Calculated properties

Task: estimate the r2SCAN result for Mg8Sn in I4/mmm.
Answer: number of 5s electrons per tin atom in filled states 1.8, occupied Sn 5s band center relative to the Fermi level -7.61 eV, number of 5p electrons per tin atom in filled states 4.2 and occupied Sn 5p band center relative to the Fermi level -2.90 eV

Task: estimate the r2SCAN result for Ga3AlN4 in Cm.
Answer: number of 2p electrons per nitrogen atom in filled states 4.3 and centre of gravity of the occupied N 2p states with respect to the top of the valence band -2.70 eV

Q: What does r2SCAN give for HoAu2 in I4/mmm?
A: The number of 5d electrons per holmium atom in filled states is 2.3, the occupied Ho 5d band center relative to the Fermi level is -3.15 eV, the number of 5d electrons per gold atom in filled states is 9.6 and the occupied Au 5d band center relative to the Fermi level is -4.92 eV.

Task: estimate the r2SCAN result for Pd$_2$PtTe$_4$ in C2/m.
Answer: number of 5p electrons per tellurium atom in filled states 4.1 and occupied Te 5p band center relative to the Fermi level -3.84 eV

Task: estimate the r²SCAN+rVV10 result for Sr$_2$SiSe$_2$S$_2$ in P2$_1$/m.
Answer: number of 3p electrons per silicon atom in filled states 2.3, number of 4p electrons per selenium atom in filled states 5.0, centre of gravity of the occupied Se 4p states with respect to the top of the valence band -1.79 eV, number of 3p electrons per sulfur atom in filled states 5.0 and centre of gravity of the occupied S 3p states with respect to the top of the valence band -2.42 eV

Q: What does r²SCAN+U give for rhombohedral lanthanum cobalt manganese oxide?
A: The number of 5d electrons per lanthanum atom in filled states is 1.1, the centre of gravity of the occupied La 5d states with respect to the top of the valence band is -3.39 eV, the number of 4f electrons per lanthanum atom in filled states is 0.2, the centre of gravity of the occupied La 4f states with respect to the top of the valence band is -2.50 eV, the number of 3d electrons per cobalt atom in filled states is 7.1 and the centre of gravity of the occupied Co 3d states with respect to the top of the valence band is -2.79 eV.

Task: estimate the r2SCAN result for Sr$_2$CuAg$_3$ in Fmmm.
Answer: number of 3d electrons per copper atom in filled states 9.9, occupied Cu 3d band center relative to the Fermi level -2.57 eV, number of 4d electrons per silver atom in filled states 9.9 and occupied Ag 4d band center relative to the Fermi level -5.07 eV

Q: What does r2SCAN give for Nb2Ni3Al in P63/mmc?
A: The number of 4d electrons per niobium atom in filled states is 4.3, the occupied Nb 4d band center relative to the Fermi level is -2.28 eV, the number of 3d electrons per nickel atom in filled states is 8.8, the occupied Ni 3d band center relative to the Fermi level is -2.37 eV, the number of 3p electrons per aluminum atom in filled states is 2.5 and the occupied Al 3p band center relative to the Fermi level is -3.41 eV.

Q: What does r2SCAN give for Mo$_{12}$AlGe$_3$ in Pmmm?
A: The number of 4d electrons per molybdenum atom in filled states is 5.3, the occupied Mo 4d band center relative to the Fermi level is -2.98 eV, the number of 3p electrons per aluminum atom in filled states is 2.2, the occupied Al 3p band center relative to the Fermi level is -3.40 eV, the number of 4s electrons per germanium atom in filled states is 1.2 and the occupied Ge 4s band center relative to the Fermi level is -10.32 eV.

Task: estimate the r2SCAN result for KDyMo2O8 in Pbcn.
Answer: number of 2p electrons per oxygen atom in filled states 4.8 and centre of gravity of the occupied O 2p states with respect to the top of the valence band -2.03 eV

Task: estimate the r²SCAN+rVV10 result for Cs4CaGe3Br12 in Im-3m.
Answer: number of 5p electrons per cesium atom in filled states 6.0, centre of gravity of the occupied Cs 5p states with respect to the top of the valence band -8.03 eV, number of 4s electrons per germanium atom in filled states 1.9, centre of gravity of the occupied Ge 4s states with respect to the top of the valence band -6.78 eV, number of 4p electrons per germanium atom in filled states 1.7 and number of 4p electrons per bromine atom in filled states 5.5

Task: estimate the r2SCAN result for Ba2Au3In4Ge in P-4m2.
Answer: number of 5p electrons per barium atom in filled states 6.0, occupied Ba 5p band center relative to the Fermi level -13.78 eV, number of 5d electrons per gold atom in filled states 9.6, occupied Au 5d band center relative to the Fermi level -4.67 eV, number of 5s electrons per indium atom in filled states 1.4 and occupied In 5s band center relative to the Fermi level -5.37 eV

Task: estimate the r2SCAN result for FeRh$_2$Cu$_2$ in R$\bar{3}$m.
Answer: number of 3d electrons per iron atom in filled states 6.5, occupied Fe 3d band center relative to the Fermi level -3.51 eV, number of 4d electrons per rhodium atom in filled states 8.4, occupied Rh 4d band center relative to the Fermi level -2.70 eV, number of 3d electrons per copper atom in filled states 9.7 and occupied Cu 3d band center relative to the Fermi level -2.77 eV

Task: estimate the r²SCAN+rVV10 result for Cu$_2$InGeTe$_4$ in I$\bar{4}$2m.
Answer: number of 3d electrons per copper atom in filled states 9.8, occupied Cu 3d band center relative to the Fermi level -2.82 eV, number of 5s electrons per indium atom in filled states 1.2, occupied In 5s band center relative to the Fermi level -6.77 eV, number of 5p electrons per indium atom in filled states 1.7 and number of 4s electrons per germanium atom in filled states 1.7

Task: estimate the r2SCAN result for Mn$_2$PtAl in I$\bar{4}$m2.
Answer: number of 3d electrons per manganese atom in filled states 5.6, occupied Mn 3d band center relative to the Fermi level -3.45 eV, number of 5d electrons per platinum atom in filled states 9.0, occupied Pt 5d band center relative to the Fermi level -4.45 eV, number of 3p electrons per aluminum atom in filled states 2.7 and occupied Al 3p band center relative to the Fermi level -4.08 eV

Q: What does r²SCAN+rVV10 give for GeTeCl2 in Pnna?
A: The number of 4s electrons per germanium atom in filled states is 1.3, the centre of gravity of the occupied Ge 4s states with respect to the top of the valence band is -9.86 eV, the number of 4p electrons per germanium atom in filled states is 2.2, the number of 5s electrons per tellurium atom in filled states is 1.8, the centre of gravity of the occupied Te 5s states with respect to the top of the valence band is -10.46 eV and the number of 5p electrons per tellurium atom in filled states is 4.1.